Computed values

GGA-PBE run on fcc Ti, (001) facet, 10.3 Å thick film finished: surface energy γ = 1.59 J/m^2; vs lab value: Ti (P63/mmc): mean surface energy = 1.7 J/m²
SevenNet-l3i5 (machine-learned potential) run on CuRhF8 in Imm2, (100) facet, 9.3 Å thick film finished: surface energy γ = 0.51 J/m^2
PET-OMat-S (machine-learned potential) run on BiAgO2 in C2/m, (010) facet, 3.5 Å thick film finished: surface energy γ = 0.18 J/m^2
non-SCC DFTB (tight binding) run on alpha-quartz SiO2 in P3221, (0001) facet, 5.5 Å thick film finished: surface energy γ = 1.60 J/m^2; vs lab value: SiO2 (quartz, P3121): mean surface energy = 0.78 J/m² (powder)
GGA-PBEsol run on TaP in P-6m2, (11-20) surface, 6.6 Å film finished: surface energy γ = 2.82 J/m^2
MACE-MPA-0 (machine-learned potential) run on NiCoAs2 in P-3m1, (11-20) facet, 3.6 Å thick film finished: surface energy γ = 0.74 J/m^2
GGA-PBE run on TaWMo in Fmm2, (010) surface, 6.9 Å film finished: surface energy γ = 2.92 J/m^2
r²SCAN run on Ga2NAs in R3m, (11-20) surface, 7.2 Å film (remark: doubtful: it includes the strain energy of another functional's geometry) finished: surface energy γ = 0.25 J/m^2
GGA-PBEsol run on NiHfSi2 in Pmn21, (100) facet, 5.7 Å thick film finished: surface energy γ = 1.66 J/m^2
PBEsol+D3 run on ZnMgO2 in R-3m, (10-10) facet, 5.2 Å thick film (remark: doubtful: it includes the strain energy of another functional's geometry) finished: surface energy γ = 2.62 J/m^2
r²SCAN+D4 run on CaN2 in I4/mmm, (100) surface, 5.3 Å film (remark: doubtful: it includes the strain energy of another functional's geometry) finished: surface energy γ = 0.83 J/m^2
CHGNet 0.3.0+D3(BJ) (machine-learned potential) run on AlSb in F-43m, (110) surface, 13.1 Å film finished: surface energy γ = 0.53 J/m^2
GGA-PBEsol run on rhombohedral Sb in R-3m, (10-11) facet, 7.2 Å thick film (remark: doubtful: it includes the strain energy of another functional's geometry) finished: surface energy γ = 0.39 J/m^2
GGA-PBE run on Ni2GeSi in Pmn21, (100) facet, 8.5 Å thick film finished: surface energy γ = 1.60 J/m^2
PET-MAD-S 1.6 (machine-learned potential) run on Cu, (111) facet, 6.2 Å thick film finished: surface energy γ = 1.60 J/m^2; vs lab value: Cu (Fm-3m): mean surface energy = 1.725 J/m²
GGA-PBE run on Al2Ni in P21/m, (010) facet, 4.2 Å thick film finished: surface energy γ = 1.38 J/m^2